Computed values

When the aqueous equilibrium [SiO2(OH)2]²⁻ + C2H4O3 ⇌ [SiO(C2H2O3)(OH)2]²⁻ + H2O (ligand, in any protonation state: glycolate) is calculated with ωB97M-V/C-PCM//B3LYP-D4 with no outer waters (remark: not checked against measurements, and ωB97M-V/SMD's mean absolute error on binding constants is 8.1 log units), the log_10 K (25 °C) is 18.8.
We ran ωB97M-V/SMD//B3LYP-D4 with 12 explicit outer waters plus a DLPNO-CCSD(T) correction found without them on the reaction [MoO₂(OH)₂(H₂O)] + H₄SiO₄ ⇌ [MoO₂(H₃SiO₄)(OH)(H₂O)₂] in aqueous solution (ligand, in any protonation state: silicate) (remark: not checked against measurements, and ωB97M-V/SMD's mean absolute error on binding constants is 1.8 log units) and found that its log_10 K (25 °C) is 5.2.
When the aqueous equilibrium [TaO(OH)3(H2O)2] + Cl⁻ + H⁺ ⇌ [TaCl(OH)4(H2O)] + H2O is calculated with PBE0-D3(BJ)/SMD//B3LYP-D4 with no outer waters and a literature proton hydration energy (remark: not checked against measurements, and ωB97M-V/SMD's mean absolute error on binding constants is 8.1 log units), the log_10 K (25 °C) is 10.5.
We ran ωB97M-V/SMD//B3LYP-D4 with no outer waters on the aqueous equilibrium [Hf(OH)4(H2O)2] + H2O2 ⇌ [Hf(HO2)(OH)3(H2O)2] + H2O (ligand, in any protonation state: peroxide) (remark: not checked against measurements, and ωB97M-V/SMD's mean absolute error on binding constants is 8.1 log units) and found that its log_10 K (25 °C) is 0.3 and its standard Gibbs free energy of reaction at 25 °C is -1.7 kJ mol⁻¹.
When the ligand exchange [Hf(OH)₄(H₂O)₂] + H₂NSO₃⁻ + H⁺ → [Hf(H₂NSO₃)(OH)₃(H₂O)₂] + H₂O in water (ligand, in any protonation state: sulfamate) is calculated with ωB97M-V/C-PCM//B3LYP-D4 with no outer waters and a literature proton hydration energy (remark: not checked against measurements, and ωB97M-V/SMD's mean absolute error on binding constants is 8.1 log units), the log_10 K (25 °C) is 6.9.
We ran LC-ωPBE-D3(BJ)/SMD//B3LYP-D4 with no outer waters on the formation of [B(HO₂)₂(OH)₂]⁻ and H₂O from [B(HO₂)(OH)₃]⁻ and H₂O₂ in aqueous media (ligand, in any protonation state: peroxide) (remark: not checked against measurements, and ωB97M-V/SMD's mean absolute error on binding constants is 8.1 log units) and found that its log_10 K (25 °C) is 0.5.
We ran ωB97M-V/C-PCM//B3LYP-D4 with no outer waters on [TiO(H₂O)₅]^2+ + H₃PO₄ <=> [TiO(H₃PO₄)(H₂O)₄]^2+ + H₂O (aqueous) (ligand, in any protonation state: phosphate) (remark: not checked against measurements, and ωB97M-V/SMD's mean absolute error on binding constants is 8.1 log units) and found that its log_10 K (25 °C) is -0.3.
We ran r²SCAN-D4/SMD//B3LYP-D4 with no outer waters on the aqueous equilibrium [AsO2(OH)2]⁻ + C3H4O4 ⇌ [As(C3H2O4)(OH)4]⁻ (ligand, in any protonation state: malonate) (remark: not checked against measurements, and ωB97M-V/SMD's mean absolute error on binding constants is 8.1 log units) and found that its log_10 K (25 °C) is -0.6.